First-principles data

1. second intermediate in the aqueous cleavage of the Si-Si bond of Si(SiH3)F2-SiH3 (a cluster model of silicon) by HF2⁻, 1 further explicit water, etchant at 1 mol/L, associative path; at this point: with the bond broken and a new group on the center: ωB97M-V/SMD//B3LYP-D4 net atomic charge of the silicon centre from intrinsic atomic orbitals 1.66 e, IAO-derived partial atomic charge on the Si being displaced -0.26 e